DFT results

1. CaAg [Cmcm], on the lattice of YAg: PBEsol (remark: without LO-TO splitting) highest phonon wavenumber at q = 0 (without LO–TO splitting) 206 1/cm
2. CrAg₃S₄ [P-43m]: r2SCAN (remark: without LO-TO splitting) highest phonon wavenumber at q = 0 (without LO–TO splitting) 381 1/cm
3. HgZn₇S₄Se₄ [P3m1]: r2SCAN (remark: without LO-TO splitting) highest phonon wavenumber at q = 0 (without LO–TO splitting) 334 1/cm
4. Na₂HgSiSSe₃ [Cm]: r2SCAN (remark: without LO-TO splitting) highest phonon wavenumber at q = 0 (without LO–TO splitting) 512 1/cm
5. Rh₃NiGa₂ [P-3m1]: HSE06 (remark: without LO-TO splitting) highest phonon wavenumber at q = 0 (without LO–TO splitting) 248 1/cm
6. Ca2La4Sn2PN [I4/mmm]: PBEsol (remark: without LO-TO splitting) highest phonon wavenumber at q = 0 (without LO–TO splitting) 362 1/cm
7. In3P2As [C2/m]: PET-OMAD-S (machine-learned potential) (remark: without LO-TO splitting) highest phonon wavenumber at q = 0 (without LO–TO splitting) 430 1/cm
8. Li3Sc3Ag3Al2Ga [Imm2], -0.5% biaxial strain in the (001) plane: r2SCAN (remark: without LO-TO splitting) highest phonon wavenumber at q = 0 (without LO–TO splitting) 400 1/cm
9. YPtAuAg [I-4m2], +1% uniaxial strain along [001]: r2SCAN (remark: without LO-TO splitting) highest phonon wavenumber at q = 0 (without LO–TO splitting) 187 1/cm
10. GaGeP [P3m1], +1.5% shear strain between [0001] and [11-20]: PET-OMat-S (machine-learned potential) (remark: without LO-TO splitting) highest phonon wavenumber at q = 0 (without LO–TO splitting) 354 1/cm
11. ordered W₀.₂₅Mo₀.₇₅S₂ [P-6m2]: PET-OMAD-S+D3(BJ) (machine-learned potential) (remark: without LO-TO splitting) highest phonon wavenumber at q = 0 (without LO–TO splitting) 470 1/cm
12. ordered Sn₀.₄Si₀.₁Ge₀.₅ [R3m]: r2SCAN (remark: without LO-TO splitting) highest phonon wavenumber at q = 0 (without LO–TO splitting) 365 1/cm
13. Ba₂CuO₂Cl [R-3m]: PBEsol (remark: without LO-TO splitting) highest phonon wavenumber at q = 0 (without LO–TO splitting) 645 1/cm
14. V₅Ge [Cmmm], at 15 GPa: r2SCAN (remark: without LO-TO splitting) highest phonon wavenumber at q = 0 (without LO–TO splitting) 369 1/cm
15. Sc₂AlN₃ [Immm], at 5 GPa: PBEsol (remark: without LO-TO splitting) highest phonon wavenumber at q = 0 (without LO–TO splitting) 640 1/cm
16. RbKNaAs [P6₃mc], on the lattice of RbKNaSb: r2SCAN (remark: without LO-TO splitting) highest phonon wavenumber at q = 0 (without LO–TO splitting) 123 1/cm